Computed values

V3Cr2Mn (#123) by r²SCAN + SOC => magnetic anisotropy constant -0.12 MJ/m³, magnetic anisotropy energy -0.0098 meV per magnetic atom
TiCrB4 (#191) by r²SCAN + SOC => magnetic anisotropy constant -0.0010 MJ/m³, magnetic anisotropy energy -0.0003 meV per magnetic atom
Cu2ZnMnS4 (#121) by r²SCAN + SOC => magnetic anisotropy constant 0.13 MJ/m³, magnetic anisotropy energy 0.12 meV per magnetic atom, magnetic anisotropy field 1.3 T, magnetic hardness parameter 1.69, bound on the energy product 11 kJ/m³
Ni6AuZn2 (C2/m) by r²SCAN + SOC => magnetic anisotropy constant 0.57 MJ/m³, magnetic anisotropy energy 0.094 meV per magnetic atom, magnetic anisotropy field 4.9 T, magnetic hardness parameter 2.91, bound on the energy product 17 kJ/m³
Fe2CoCuN (#123) by r²SCAN + SOC => magnetic anisotropy constant 1.31 MJ/m³, magnetic anisotropy energy 0.15 meV per magnetic atom, magnetic anisotropy field 2.2 T, magnetic hardness parameter 0.85
VPd8Cu2 (#12) by r²SCAN + SOC => magnetic anisotropy constant 0.61 MJ/m³, magnetic anisotropy energy 0.59 meV per magnetic atom
FePd9Te2 (#123) by r²SCAN + SOC => magnetic anisotropy constant -0.20 MJ/m³, magnetic anisotropy energy -0.24 meV per magnetic atom
TaMnNi14 (P4/mmm) by r²SCAN + SOC => magnetic anisotropy constant 0.66 MJ/m³, magnetic anisotropy energy 0.056 meV per magnetic atom, magnetic anisotropy field 2.2 T, magnetic hardness parameter 1.23, bound on the energy product 108 kJ/m³
NiPd8Pt2 (#12) by r²SCAN + SOC => magnetic anisotropy constant 2.25 MJ/m³, magnetic anisotropy energy 2.3 meV per magnetic atom, magnetic anisotropy field 18 T, magnetic hardness parameter 5.32, bound on the energy product 20 kJ/m³
LuFe2Si2 (#139) by r²SCAN + SOC => magnetic anisotropy constant -1.79 MJ/m³, magnetic anisotropy energy -0.42 meV per magnetic atom
CoRh2Pt (I-4m2) by r²SCAN + SOC => magnetic anisotropy constant 1.79 MJ/m³, magnetic anisotropy energy 0.61 meV per magnetic atom, magnetic anisotropy field 7.3 T, magnetic hardness parameter 2.43, bound on the energy product 76 kJ/m³
Ti2MnCo (#225) by r²SCAN + SOC => magnetic anisotropy constant 0.015 MJ/m³, magnetic anisotropy energy 0.0047 meV per magnetic atom
hcp Co (P63/mmc) by r²SCAN + SOC => magnetic anisotropy constant 0.85 MJ/m³, magnetic anisotropy energy 0.056 meV per magnetic atom, magnetic anisotropy field 1.1 T, magnetic hardness parameter 0.54, bound on the energy product 723 kJ/m³; vs expt.: magnetic anisotropy constant 0.41 MJ/m³ (hexagonal, 298 K, K1)
NaTlMnCl4 (#11) by r²SCAN + SOC => magnetic anisotropy constant 0.015 MJ/m³
TiVMnCo (#99) by r²SCAN + SOC => magnetic anisotropy constant -0.12 MJ/m³, magnetic anisotropy energy -0.019 meV per magnetic atom
MnSe5 (#10) by r²SCAN + SOC => magnetic anisotropy constant 0.11 MJ/m³, magnetic anisotropy energy 0.093 meV per magnetic atom